tetragonal Bi4 In15 Mg1 [P4/mmm]
functional: r²SCAN+rVV10
imaginary part of the dielectric constant due to interband transitions at 0.5 eV: 176
imaginary part of the dielectric constant due to interband transitions at 0.75 eV: 102
imaginary part of the dielectric constant due to interband transitions at 1 eV: 69
imaginary part of the dielectric constant due to interband transitions at 1.25 eV: 51
imaginary part of the dielectric constant due to interband transitions at 1.5 eV: 41
imaginary part of the dielectric constant due to interband transitions at 2 eV: 23